Computed values

Task: estimate the r2SCAN ΔSCF on r2SCAN+rVV10 geometries result for a Ti atom (in ClTi; bonded to Cl, and to 3 O of the surface) of the adsorbed product of the step O-H* + (O)2TiCl2* → (O)3TiCl* + HCl (earlier: TiCl4 binds at O-H and loses Cl as HCl, then the grafted group loses Cl as HCl to another O-H) on surface-hydroxylated (0001) α-Al2O3 (areal density of bridging OH = 15.3 nm⁻²) (surface concentration Γ = 0.73 nm⁻²) (remark: not checked against measurements; the product may have lower forms; less sure for a transition metal in a compound).
Answer: ΔBE_initial(Ti 2p3/2) vs. Ti bonded to 4 Cl in TiCl4(g) -3.02 eV